DFT results

RuFeIr4 (Pmmm)
functional: HSE
N(E) within ~0.4 eV of EF: 0.697 states/eV per atom
spin polarization ratio near the Fermi energy: -6.04 %
maximum local spin moment: 3.491 μB